First-principles data

When Cu2ZnSiTe4 (stannite, I-42m) is measured, the band gap is 1.47 eV (300 K, direct). Within HSE06+D3, kesterite-type Cu2ZnSiTe4 is found to have a calculated band gap of 1.46 eV. Within HSE06, Na2Y2B2TeO10 (P21/c) is found to have a calculated band gap of 5.06 eV. Within r2SCANh, ordered Ga0.9375Al0.0625As0.75P0.25 (R3m, no. 160) is found to have a calculated band gap of 1.90 eV. ordered Mg0.25Cd0.75Te (P-43m, no. 215) was studied in HSEsol, where its calculated band gap equals 1.92 eV.